compound	space group	system	theory	remark	result
In adatom on free-standing 1L 1H-WSe2 with a V_W + 3V_Se defect complex of adjacent sites, cut from the upper face	-	where it lands from below	r²SCAN+rVV10	-	q_Bader(In) 0.48 e; Hirshfeld moment on In 0.04 Bohr magnetons; total magnetic moment 1 Bohr magnetons; shortest In–W interatomic distance 3.30 Å
gaseous RhS2	-	name: rhodium disulfide	r²SCAN-D4//ωB97X-D3(BJ)	not checked against measurements; a ground state's spin is unsure; a species has a lower, rearranged form; lacks the spin-orbit correction	first vertical ionization energy 8.96 eV; electron affinity E(optimized neutral) − E(optimized anion) 2.69 eV
gas-phase dissociative electron attachment e⁻ + PhPO3H2 → C6H6O3P (SMILES [O]P(=O)(O)c1ccccc1) + H⁻	-	parent molecule: phenylphosphonic acid	B2GP-PLYP-D3(BJ)//ωB97X-D3(BJ)	not checked against measurements	0 K thermochemical threshold energy 4.28 eV
Al	Fm-3m	Mn migration by the vacancy mechanism, path: the lowest for long-range travel, on Al's site, paired with a vacancy of Al	PBEsol	-	migration barrier 1.37 eV
Ti3AlC(001)/m-HfO2(001)/Ti3AlC(001) MIM structure	-	Hf atom (bonded to 5 O at 1.97 to 2.29 Å and 1 N at 2.75 Å; bonded to the added N; 2.7 Å into the monoclinic HfO2(001) from the electrode's outer plane) at interstitial N (0.4 Å outside the electrode's outer plane) in a stack	PBEsol ΔSCF on r²SCAN geometries	atoms' shifts narrowly missed their lab check; one small model of the interface; the stack's own moments are left out; without the defect, a final state screened by an electron from the metal, up to 1 eV under the poorly screened one; a final state screened by an electron from the metal, up to 1 eV under the poorly screened one; the frozen core made Hf's shifts 21% too large in test molecules	Hf 4f binding energy shift with respect to the same atom without the defect 0.26 eV; Hf 4f chemical shift due to initial-state effects, relative to the same atom in the defect-free system 0.13 eV; final-state contribution to the Hf 4f core-level shift relative to the same atom without the defect 0.13 eV
reaction PFCl(g) → PF(g) + Cl(g)	-	-	ωB97M-V//ωB97X-D3(BJ)	not checked against measurements	bond dissociation energy at 0 K 3.60 eV
W (110), bare	-	HfCl4 adsorbed on a full inhibitor layer of (dimethylamino)dimethyl(octyl)silane (bound by SiMe2(nOct)(NMe2) → SiC11H26N* + CH3*; 1.3 per nm²), less one molecule per cell,, 1.48 nm² cell, gas at 10 Pa	transition-state theory on rev-vdW-DF2//r²SCAN+rVV10	not checked against measurements; with estimated vibrations	log10 of the fractional coverage of physisorbed or chemisorbed intact molecules in equilibrium with the gas at 250 °C, not counting reactions 0.0
the gas-phase ion-pair formation e⁻ + OsS3 → OsS2⁺ + S⁻ + e⁻	-	-	PBE0-D3(BJ)//ωB97X-D3(BJ)	not checked against measurements	0 K thermochemical threshold energy 11.45 eV
4H-SiC (P63mc) with Sn on 6.25% of the Si sites (3.0×10²¹ cm⁻³)	-	periodic array of neutral dopants, site beside 4 C (hexagonal), at the undoped r2SCAN lattice, site symmetry 3m, no spin-orbit coupling	LAK on r²SCAN geometries	not checked against measurements; another form is close in energy, and other methods may prefer it	shift of the valence band maximum on doping, referenced to the host atomic cores 0.176 eV; fraction of spectral weight preserved at the valence band edge 71 %; Sn contribution to the valence band maximum 13 %; EC(doped) − EC(undoped) with the host cores aligned 0.063 eV; spectral weight retained by the conduction band edge 95 %; percentage contribution of tin to the conduction band minimum (CBM) 4.6 %
oxygen vacancy in amorphous In–Ga–Zn–O (In:Ga:Zn = 1:1:2)	-	Fermi level at the conduction band minimum, against ½O2	HISS	a learned potential made the glass; not checked against measurements	sample-to-sample σ of the lowest-site formation energy plus long-range migration barrier, q = +2 0.18 eV
a-InGaZnO4 at a low density of 5.53 g/cm³	-	O atom (bonded to 4 In; 3.59 Å from the defect) at an O vacancy (charge 0; the missing O was bonded to 2 In and 1 Zn; nearest metals In at 1.6 Å, In at 1.9 Å, Zn at 3.4 Å, Zn at 3.4 Å and Zn at 3.5 Å)	r²SCAN	not checked against measurements; a learned potential made the glass; with the core hole its sign may differ	initial-state chemical shift of the O 1s binding energy from its mean in the defect-free film -0.11 eV; O 1s binding energy shift in the initial-state approximation, relative to the same atom without the defect -0.02 eV
platinum	Fm-3m	freestanding (111) thin film (t = 4.98 nm), 22 atomic layers, 300 K, current along [10-1]	RPBE on rescaled PBEsol geometries	not checked against measurements	ballistic conductance per unit width G/W 115 G₀/nm; ballistic electrical conductance divided by cross-section area 1.76 ×10¹⁵ S/m²; ballistic conductance per unit area relative to bulk 0.874; ratio of electrical conductivity to that of the bulk for a common constant relaxation time 0.724